Calculated properties

| crystal | space group | method | result |
|---|---|---|---|
| K3WOS3Cl | Pca21, #29 | r2SCAN+rVV10 | energy above hull 0.0 meV/atom; cohesive energy 4.38 eV/atom; density 3.16 g/cm³; formation energy with spin-orbit coupling -1.650 eV/atom |
| BaNi5 | P6/mmm | r2SCAN | mean Bader charge (Ba) 1.11 e; mean Bader charge (Ni) -0.22 e |
| Y4AlSeS2 | P2/m | r2SCAN | resistivity times mean free path along worst axis 28.9 ×10⁻¹⁶ Ω m² |
| ordered Ba3In0.5Al0.5 | I4/mmm, #139 | r2SCAN | formation energy -0.2 eV per atom |